We ran DFT-PBE on Ta4Co8AlAg3 (I4/mmm) and found that its E_form is -0.01 eV atom⁻¹.
We ran PBE+D3(BJ) on Cs2AgBiI4Br2 (I4/mmm) and found that its E_form is -1.31 eV atom⁻¹.
We ran DFT-PBEsol on Li2CdGeS4 (Pmn21) and found that its E_form is -0.88 eV atom⁻¹.
We ran PET-OMAD-S (machine-learned potential) on Al2CS (R3m) and found that its E_form is -0.45 eV atom⁻¹.